Relaxed structures from a DFT study of Cl substituting for Rh at the Σ3 (111)[1-10] symmetric tilt grain boundary in CsCl-type RhAl

They can include metastable forms and reference structures, such as a clean host or a free molecule. Learned potentials proposed many of the starting structures, and made any amorphous part.

A periodic cell (Al64ClRh63), relaxed in r2SCAN:
128
Lattice="11.9142 0 0 0 11.9142 0 0 0 11.9142" pbc="T T T"
Cl 0.004 11.905 0.496
Al 4.475 1.482 1.48
Al 7.438 1.482 1.48
Al 1.56 1.563 1.507
Al 10.352 1.562 1.505
Al 1.481 4.474 1.48
Al 4.468 4.467 1.481
Al 7.445 4.467 1.481
Al 10.43 4.474 1.48
Al 1.482 7.437 1.48
Al 4.468 7.445 1.482
Al 7.445 7.445 1.482
Al 10.43 7.438 1.48
Al 1.562 10.348 1.508
Al 4.475 10.43 1.481
Al 7.437 10.43 1.481
Al 10.351 10.35 1.507
Rh 2.975 -0.001 2.971
Rh 5.956 -0.001 2.985
Rh 8.937 -0.001 2.97
Rh 2.998 2.998 2.989
Rh 5.957 2.978 2.976
Rh 8.915 2.998 2.989
Rh 11.913 2.976 2.972
Rh -0.001 5.956 2.985
Rh 2.977 5.955 2.976
Rh 5.956 5.956 2.972
Rh 8.935 5.956 2.976
Rh -0.001 8.936 2.972
Rh 2.998 8.914 2.989
Rh 5.956 8.934 2.976
Rh 8.914 8.915 2.99
Rh 11.912 0.001 3.062
Al 1.491 1.492 4.466
Al 4.467 1.486 4.466
Al 7.445 1.486 4.466
Al 10.421 1.492 4.466
Al 1.486 4.466 4.466
Al 4.473 4.473 4.473
Al 7.439 4.473 4.473
Al 10.426 4.466 4.466
Al 1.486 7.446 4.466
Al 4.473 7.439 4.473
Al 7.439 7.439 4.473
Al 10.426 7.446 4.466
Al 1.491 10.42 4.465
Al 4.467 10.426 4.466
Al 7.445 10.426 4.466
Al 10.421 10.42 4.467
Rh 2.98 -0.001 5.955
Rh 2.978 2.977 5.955
Rh 5.956 2.973 5.957
Rh 8.935 2.976 5.955
Rh 11.913 2.98 5.956
Rh -0.001 5.956 5.957
Rh 2.973 5.956 5.957
Rh 5.956 5.956 5.961
Rh 8.939 5.956 5.957
Rh -0.001 8.931 5.955
Rh 2.978 8.936 5.954
Rh 5.956 8.938 5.957
Rh 8.935 8.935 5.955
Rh -0.001 11.913 5.959
Rh 5.956 11.913 5.957
Rh 8.931 11.913 5.955
Al 1.482 1.483 7.444
Al 4.462 1.485 7.447
Al 7.45 1.485 7.447
Al 10.43 1.483 7.445
Al 1.485 4.461 7.447
Al 4.465 4.465 7.444
Al 7.447 4.465 7.444
Al 10.427 4.461 7.448
Al 4.465 7.447 7.444
Al 7.447 7.447 7.444
Al 1.485 7.45 7.447
Al 10.427 7.451 7.447
Al 1.482 10.429 7.444
Al 4.462 10.427 7.447
Al 7.45 10.427 7.447
Al 10.43 10.429 7.445
Rh -0.001 -0.001 8.906
Rh 2.975 -0.001 8.934
Rh 8.938 -0.001 8.933
Rh 2.981 2.981 8.927
Rh 5.956 2.977 8.932
Rh 8.931 2.98 8.927
Rh 11.913 2.975 8.934
Rh -0.001 5.956 8.927
Rh 2.977 5.956 8.932
Rh 5.956 5.956 8.935
Rh 8.935 5.956 8.932
Rh -0.001 8.937 8.933
Rh 2.981 8.931 8.927
Rh 5.956 8.935 8.932
Rh 8.931 8.931 8.927
Rh 5.956 11.913 8.928
Al 1.473 1.476 10.428
Al 4.471 1.486 10.422
Al 7.442 1.486 10.422
Al 10.439 1.475 10.43
Al 1.485 4.469 10.423
Al 4.465 4.465 10.419
Al 7.447 4.465 10.419
Al 10.427 4.47 10.423
Al 1.486 7.443 10.422
Al 4.465 7.447 10.419
Al 7.447 7.447 10.419
Al 10.427 7.443 10.423
Al 1.476 10.435 10.427
Al 4.47 10.426 10.422
Al 7.442 10.426 10.423
Al 10.437 10.436 10.427
Rh 3.054 0 11.894
Rh 5.957 -0.001 11.911
Rh 2.982 2.98 11.904
Rh 5.956 2.984 11.909
Rh 8.93 2.981 11.903
Rh 11.912 3.053 11.895
Rh -0.001 5.956 11.911
Rh 2.984 5.956 11.91
Rh 5.956 5.956 11.908
Rh 8.929 5.956 11.909
Rh -0.001 8.857 11.894
Rh 2.982 8.932 11.903
Rh 5.956 8.929 11.909
Rh 8.931 8.932 11.903
Rh 8.859 11.913 11.893
